DFT results

[PBE0-D3(BJ)//ωB97X-D3(BJ)] gas-phase dissociation Mo(NtBu)H2 → Mo(NtBu)H + H (remark: not checked against measurements): dissociation energy at 0 K = 2.68 eV
[r2SCAN+rVV10] H–Si(100)(2×1) with one Si–H bond per dimer atom, surface Si atom (bonded to 3 Si, and to Hf of the adsorbate; level with the adsorbate-free surface's top heavy atom) beside the adsorbed product of the step Si-H* + HfBr4 → Si-HfBr3* + HBr, coverage 0.85 per nm² (remark: the product may have lower forms): smallest bonded Si–Si distance = 2.37 Å, max. Si-Si bond distance = 2.43 Å, r(Si_surf–Hf_ads) = 2.65 Å
[RPBE] single tantalum atom adsorbed on the silicon-terminated (211) face of Ta2Si in the CuAl2 structure, ideal cut (remark: not checked against measurements; its lowest form is Ta on Si's site plus Si adatom; another, rearranged cut of this plane is lower; this ideal face wouldn't be stable in equilibrium): ΔE_f^eff vs. stoichiometric bulk at 300 °C = 0.94 eV
[LAK on r2SCAN geometries] Ga2O3 in the amorphous state, Ga atom (neighbours O at 1.81, 1.85, 1.89 and 1.90 Å; nearest metal Ga at 2.91 Å; 4.27 Å from the defect) at an O vacancy (charge +1; the missing O was bonded to 3 Ga; nearest metals Ga at 1.8 Å, Ga at 1.9 Å, Ga at 2.6 Å, Ga at 3.1 Å and Ga at 3.5 Å) (remark: not checked against measurements; a learned potential made the glass; the isotropic part lacks core polarization; this form is never the stable one in HSE06): A_iso(⁶⁹Ga) = 109 MHz, ⁶⁹Ga hyperfine tensor principal component with the smallest absolute value = 103 MHz, intermediate-magnitude principal component of the gallium-69 hyperfine interaction = 104 MHz, ⁶⁹Ga HFC tensor principal value of greatest magnitude = 119 MHz